DFT results

| formula | symmetry | functional | result |
|---|---|---|---|
| monoclinic C3H4FeO5 | No. 7 | HSE | largest absolute integrated magnetization in any Fe atomic sphere 3.50 μB |
| C22H16Cl2CuN8O8 | P-1 | HSE | largest absolute integrated magnetization in any Cu atomic sphere 0.73 μB |
| VHP2O7 | P21 | HSE | largest absolute integrated magnetization in any V atomic sphere 1.51 μB |
| monoclinic SrV2(PO4)2·2H2O | No. 12 | HSE | largest absolute integrated magnetization in any V atomic sphere 2.24 μB |
| rhombohedral CsSeF6 | No. 166 | HSE | largest absolute integrated magnetization in any Se atomic sphere 0.16 μB; largest absolute integrated magnetization in any F atomic sphere 0.13 μB |
| monoclinic CuLaCsO3 | No. 12 | HSE | largest absolute integrated magnetization in any Cu atomic sphere 0.63 μB |
| tetragonal ScNiLiF6 | No. 102 | HSE | largest absolute integrated magnetization in any Ni atomic sphere 1.77 μB |
| NaZr2TiF11 | C2/m | HSE | largest absolute integrated magnetization in any Ti atomic sphere 1.40 μB |